- cubic LaYRu4 (F-43m, No. 216): LDA density of states within about 0.4 eV of the Fermi level 1.429 states/eV per atom